Compound; Space group; Case; Method; Remark; Result
alpha-quartz SiO2; P3221; B on O's site; DD-RSH-CAM; this charge state isn't settled; "d_min(B–Si), q = -1 1.86 Å; off-centre displacement of the B atom at charge -1 0.41 Å; d_min(B–Si), q = -2 1.88 Å; off-centre displacement of the B atom at charge -2 0.56 Å; d_min(B–Si), q = -3 1.82 Å; off-centre displacement of the B atom at charge -3 0.56 Å"
sinoite (Si2ON2); -; boron-for-oxygen substitution (B_{O}); HSE06; -; "d_min(B–Si), q = -1 1.86 Å; off-centre displacement of the B atom at charge -1 0.49 Å; d_min(B–Si), q = -2 1.86 Å; off-centre displacement of the B atom at charge -2 0.56 Å"